DFT-HSE06 run on interstitial C atom close to the interface between SiO2 and 4H-SiC(1-100), 0.9 Å into the 4H-SiC from interface 1, bonded to 3 C at charge +2, bonded to 3 C + 1 Si at charge -4 (remark: one site in one model; the defect moves or rebonds away from this site) finished: integrated spin density in charge state 0 = 0.00 Bohr magnetons, length of the shortest bond formed by the C atom, with C, in the 0 charge state = 1.412 angstrom, IAO atomic charge of C for the defect in charge state 0 = 0.12 e
DFT-HSE06 run on vanadium on W's site beside a vacancy of Se in free-standing monolayer 2H-WSe2 (remark: such sites, shapes and spins missed their lab check) finished: N_↑ − N_↓ (q = +1) = 2 Bohr magnetons, nearest-neighbor V–Se distance in charge state +1 = 2.44 angstrom, net atomic charge of V from Bader analysis, charge state +1 = 1.25 e, N_↑ − N_↓ (q = 0) = 1 Bohr magnetons, nearest-neighbor V–Se distance in charge state 0 = 2.44 angstrom, net atomic charge of V from Bader analysis, charge state 0 = 1.25 e